{"formula": "SiBr4 adsorbed on Si-terminated C54-TiSi2(111)", "xc": "optB88-vdW//rev-vdW-DF2", "remark": "the same calculation in rev-vdW-DF2 missed its lab check on binding energies", "G_ads (harmonic), 10 Pa, 200 °C [eV]": 0.68, "G_ads (harmonic), 10 Pa, 300 °C [eV]": 0.93, "G_ads (harmonic), 10 Pa, 400 °C [eV]": 1.18}
{"formula": "MoOCl3* on Mo(321)", "xc": "r2SCAN+rVV10//rev-vdW-DF2", "remark": "the same calculation in rev-vdW-DF2 missed its lab check on binding energies; some starts fell apart, so it may be short-lived", "G_ads (harmonic), 10 Pa, 200 °C [eV]": -5.43, "G_ads (harmonic), 10 Pa, 300 °C [eV]": -5.12, "G_ads (harmonic), 10 Pa, 400 °C [eV]": -4.82}
{"formula": "cyclo[CH(CH(CH3)2)CH2CH2CH(CH3)CH2CH2] adsorbed on Ru(10-11)", "xc": "rev-vdW-DF2", "remark": "this method missed its lab check on binding energies", "G_ads (harmonic), 10 Pa, 200 °C [eV]": -0.05, "G_ads (harmonic), 10 Pa, 300 °C [eV]": 0.22, "G_ads (harmonic), 10 Pa, 400 °C [eV]": 0.48}
{"formula": "CH3N(CH3)CH2CH2NCH2 adsorbate on the Ni/Si-terminated NiSi(111) facet", "xc": "r2SCAN+rVV10//rev-vdW-DF2", "remark": "the same calculation in rev-vdW-DF2 missed its lab check on binding energies", "G_ads (harmonic), 10 Pa, 200 °C [eV]": -1.58, "G_ads (harmonic), 10 Pa, 300 °C [eV]": -1.24, "G_ads (harmonic), 10 Pa, 400 °C [eV]": -0.92}